{"formula": "carbon substituting for oxygen together with added hydrogen near the amorphous Al2O3/amorphous InGaZn4O7 interface", "case": "d_int = 0.3 Å (in a-Al2O3, from interface #1)", "xc": "DFT-HSE06", "remark": "one site in one model", "total spin magnetisation in charge state +1 [μB]": 0.00}
{"formula": "defect complex of an oxygen vacancy and an added nitrogen atom near the a-HfO2/a-SiO2 heterointerface", "case": "d_int = 0.3 Å (in a-HfO2, from interface #1)", "xc": "DFT-HSE06", "remark": "one site in one model", "total spin magnetisation in charge state +1 [μB]": 0.00, "nearest-neighbor distance of the N atom, to O, charge state +1 [Å]": 1.539, "IAO charge of the N atom, charge state +1 [e]": -0.67}
{"formula": "O vacancy in the near-interface region of the SiO2/4H-SiC stack with polar interfaces, model 3", "case": "2.7 Å inside the amorphous SiO2 layer from interface 1, which it forms with the Si face ((0001)) of 4H-SiC, at a site with 2 bonds to Si", "xc": "DFT-HSE06", "remark": "one site in one model", "total spin magnetisation in charge state +1 [μB]": 1, "d(Si–Si), shortest across the vacancy in the +1 charge state [Å]": 3.79, "largest local magnetic moment by Hirshfeld analysis, on Si, charge state +1 [μB]": 0.69}
{"formula": "an O vacancy with added N near the interface of amorphous Al2O3 on amorphous InGaZnO4", "case": "1.4 Å into the amorphous Al2O3 from interface 2", "xc": "DFT-HSE06", "remark": "one site in one model; the passivant doesn't stay bonded at the defect", "total spin magnetisation in charge state +4 [μB]": 1, "nearest-neighbor distance of the N atom, to O, charge state +4 [Å]": 1.308, "IAO charge of the N atom, charge state +4 [e]": 0.14, "largest local magnetic moment by Hirshfeld analysis, on N, charge state +4 [μB]": 0.65}